Q: What does RPBE on rescaled PBEsol geometries give for the step running along the [1-12] direction on the (110) facet of Rh (rhodium) (space group #225) (vicinal model: unreconstructed (13 11 -1), single-height steps, terrace width = 13.1 Å) (remark: the same calculation in r2SCAN+rVV10 missed its lab check; not converged with the slab's thickness or the k-mesh)?
A: The step energy per repeat unit along the edge is 232 meV and the step formation energy β per unit length is 49.1 meV/Å.